LaTe$_3$ (lanthanum tritelluride) (No. 63) by phonons alone in PBEsol, at 300 K => electron mean free path at 300 K 6.6 nm
Pr$_2$CuSi (No. 11) by r2SCAN meta-GGA => V/N 24.9 A^3/atom
CuAlSnS$_4$ (No. 74) by HSE06 hybrid DFT => calculated minimum vertical gap between the valence and conduction bands 1.52 eV
Ag$_3$Pb$_2$Cl$_7$ (No. 8) by r2SCAN+rVV10 => V/N 23.9 A^3/atom
LiCN (Pnma) by r2SCANh => calculated E$_g$ 7.05 eV
CaCu$_9$Cd$_2$ (No. 127) by r2SCAN meta-GGA => mean imaginary relative permittivity ε″ due to interband transitions in the 800–2500 nm range 46.8, volume-normalized absorption cross-section of a small spherical particle in water, averaged over λ = 700–1350 nm 2.1 μm² per μm³, volume-normalized absorption cross-section of a small spherical particle in water, averaged over λ = 400–700 nm 21.8 μm² per μm³
RbPO$_2$F$_2$ (rubidium difluorophosphate) (No. 62) by HSE06 hybrid DFT => calculated minimum vertical gap between the valence and conduction bands 7.35 eV, bandgap calculated with spin–orbit coupling (SOC) 7.31 eV
SrPd$_4$Si$_2$ (No. 65) by r2SCAN meta-GGA => heat of formation -0.67 eV atom⁻¹
In$_2$TeSe(10-17) (No. 187) by r2SCAN meta-GGA (remark: may be polar) => specific surface energy 0.40 J m⁻²
LiMn$_6$O$_{12}$ (No. 1) by r2SCAN meta-GGA => V/N 10.8 A^3/atom
Pb3ZnNb2O9 (Cm), gap: HSE06, wavelength: 589, thickness: 500 by r2SCAN meta-GGA => calculated Kane energy at the minimum direct band gap 0.02 eV
Cu$_3$In$_2$GaSe$_6$ (No. 5) by r2SCAN meta-GGA => density 5.65 g/cm^3, formation energy ΔE$_{cp}$ relative to the most competing phases 4 meV per atom, E$_{coh}$ per atom 3.43 eV atom⁻¹